Computed values

formula & symmetry & system & theory & remark & result \\
\hline
wurtzite GaSb & P63mc & -1% biaxial strain in the (10-10) plane & PET-OMat-S (machine-learned potential) & - & atomic volume 30 A^3/atom \\
PbZrO3 & P4mm & -0.75% biaxial strain in the (001) plane & GGA-PBEsol & - & frequency of the lowest Γ-point optical mode (negative values denote imaginary frequencies) -44.49 cm-1 \\
VNbO4 & Pmmm & no spin & GGA-PBE & - & a-axis lattice constant 2.911 angstrom; unit-cell parameter b 6.717 angstrom; length of lattice vector c 6.778 angstrom; crystallographic density D_x 5.208 g/cc; avg. NN distance r_NN 1.982 angstrom \\
A15 V3Al & - & fixed V3Ga cell & GGA-PBE & doubtful: the average over energy may be far from the value at the Fermi level itself, and can even change the other way & mean density of states in a window of roughly ±0.2 eV centred on E_F 1.744 states/eV per atom \\